Calculated properties

According to HSE06 on r²SCAN geometries, 3C-SiC (F-43m) with Sb on 1.56% of the C sites (7.6×10²⁰ cm⁻³) (periodic array of neutral dopants, at the undoped r2SCAN lattice, no spin-orbit coupling) (remark: this method missed its lab check) has a theoretical carrier-induced bandgap shift at matched electron density (undoped host, uniform neutralising background) of -0.034 eV, a m*_opt (undoped host + jellium, same electron concentration) of 0.332 m_e and an unscreened plasma energy Ep of the undoped host with an equal conduction-electron density on a uniform positive background of 1.77 eV.

At the HSE06 on r²SCAN geometries level, 3C-SiC (F-43m) containing 1.5×10²¹ cm⁻³ of substitutional Al_Si (3.12% of the Si sublattice) (non-SOC calculation, ordered array of neutral impurities, host at its undoped r2SCAN lattice constants) (remark: this method missed its lab check) shows a theoretical Eg(charged) − Eg(neutral) for the undoped host with as many holes in jellium of -0.004 eV, a m*_opt (undoped host + jellium, same hole concentration) of 0.679 m_e and an unscreened plasmon energy of the undoped host at matched hole density in a homogeneous neutralizing background of 1.75 eV.

At the LAK on r²SCAN geometries level, heavily antimony-doped SnO₂ (P42/mnm) with 3.12% tin-site substitution (8.6×10²⁰ cm⁻³) (non-SOC calculation, ordered array of neutral impurities, host at its undoped r2SCAN lattice constants) (remark: the same calculation in HSE06 missed its lab check) shows a theoretical carrier-induced bandgap shift at matched electron density (undoped host, uniform neutralising background) of -0.001 eV, an increase in the optical gap ΔEg,opt (undoped host, equal electron density in jellium) of 1.239 eV, a m*_opt (undoped host + jellium, same electron concentration) of 0.381 m_e and an unscreened plasma energy Ep of the undoped host with an equal conduction-electron density on a uniform positive background of 1.77 eV.

According to HSE06 on r²SCAN+rVV10 geometries, 2H-stacked WS₂ (P63/mmc) in which phosphorus substitutes for 1.56% of the sulfur atoms (impurity density 5.7×10²⁰ cm⁻³) (bulk layered host at its undoped r2SCAN+rVV10 lattice constants, regularly spaced neutral dopants, without spin-orbit effects) (remark: this method missed its lab check) has a theoretical Eg(charged) − Eg(neutral) for the undoped host with as many holes in jellium of -0.045 eV, a m*_opt (undoped host + jellium, same hole concentration) of 0.694 m_e and an unscreened plasmon energy of the undoped host at matched hole density in a homogeneous neutralizing background of 1.07 eV.